First-principles data

Task: estimate the DFT-r2SCAN result for CrPtNi<sub>3</sub> intermetallic (C2/m, No. 12).
Answer: closest atom–atom distance 2.272 Å

Task: estimate the DFT-PBEsol result for HoH<sub>2</sub>O<sub>2</sub>Cl (P2<sub>1</sub>/m, No. 11).
Answer: closest atom–atom distance 0.982 Å

Task: estimate the DFT-HSE06 result for monazite-type lead selenate.
Answer: closest atom–atom distance 1.631 Å

Q: What does DFT-r2SCAN give for Sc<sub>2</sub>Ge<sub>2</sub>Te<sub>5</sub> (Cm, No. 8)?
A: The closest atom–atom distance is 2.773 Å.

Task: estimate the DFT-r2SCAN result for the (010) facet of cadmium mercury oxide (Cd<sub>2</sub>HgO<sub>3</sub>) (Imm2, No. 44) (5.4 Å thick film) (remark: doubtful).
Answer: closest atom–atom distance 2.073 Å

Q: What does DFT-PBEsol give for Hf5In2 (C2/m)?
A: The closest atom–atom distance is 3.029 Å.

Task: estimate the DFT-HSE06 result for scandium tungsten nitride (ScWN<sub>3</sub>) (P2<sub>1</sub>/m, No. 11).
Answer: closest atom–atom distance 1.785 Å

Q: What does DFT-r2SCAN give for Cu<sub>2</sub>InSe<sub>2</sub>S (Cc, No. 9)?
A: The closest atom–atom distance is 2.256 Å.

Task: estimate the DFT-r2SCAN result for Bi4S5Se (C2/m).
Answer: closest atom–atom distance 2.552 Å

Q: What does DFT-r2SCAN give for BaAg3Sb2 (C2/m)?
A: The closest atom–atom distance is 2.795 Å.

Task: estimate the DFT-HSE06 result for CdHg2S3 (Cc).
Answer: closest atom–atom distance 2.548 Å

Task: estimate the DFT-PBEsol result for BaZnIn intermetallic (C2/m, No. 12).
Answer: closest atom–atom distance 2.646 Å

Q: What does DFT-HSE06 give for TiRuO3 (P21/m)?
A: The closest atom–atom distance is 1.915 Å.

Q: What does DFT-HSE06 give for Rb<sub>2</sub>ZrCl<sub>4</sub>Br<sub>2</sub> (C2/m, No. 12)?
A: The closest atom–atom distance is 2.462 Å.

Task: estimate the DFT-r2SCAN result for NiAuSn<sub>6</sub> intermetallic (C2/m, No. 12).
Answer: closest atom–atom distance 2.522 Å

Q: What does DFT-r2SCAN give for La<sub>3</sub>NPBi (P2<sub>1</sub>/m, No. 11)?
A: The closest atom–atom distance is 2.237 Å.

Task: estimate the DFT-r2SCAN result for Ag2Zn3Ga2 (C2/m).
Answer: closest atom–atom distance 2.655 Å

Task: estimate the DFT-PBEsol result for In5As2Sb3 (C2/m).
Answer: closest atom–atom distance 2.801 Å

Task: estimate the DFT-r2SCAN result for Y<sub>6</sub>CSe<sub>3</sub>S<sub>2</sub> (C2/m, No. 12).
Answer: closest atom–atom distance 2.521 Å

Task: estimate the DFT-r2SCAN result for copper ruthenium oxide (Cu<sub>2</sub>Ru<sub>3</sub>O<sub>8</sub>) (C2/m, No. 12).
Answer: closest atom–atom distance 1.928 Å

Task: estimate the DFT-r2SCAN result for Ba2ZnSn (P21/m).
Answer: closest atom–atom distance 2.954 Å

Task: estimate the DFT-HSE06 result for GaAl2AsSb2 (Cm).
Answer: closest atom–atom distance 2.467 Å

Q: What does DFT-PBEsol give for Au8Ga2Sb (C2/m)?
A: The closest atom–atom distance is 2.608 Å.

Task: estimate the DFT-HSE06 result for magnesium zinc sulfide (MgZn<sub>3</sub>S<sub>4</sub>) (Cm, No. 8).
Answer: closest atom–atom distance 2.338 Å